When L1₂-ordered Pt3Ag is calculated with r2SCAN+SOC, the density of electronic states g(E) within roughly 0.4 eV on either side of the Fermi level is 0.853 states/eV per atom. When tetragonal Co1 Cr1 Rh2 (No. 139) is calculated with PBEsol (remark: doubtful), the density of electronic states g(E) within roughly 0.2 eV on either side of the Fermi level is 1.275 states/eV per atom, the avg. Fermi velocity v_F is 3.226 10⁵ m/s, the spin polarisation of the electronic states near the Fermi level is -24.33 % and the largest single-site spin moment (m_max) is 1.316 μ_B.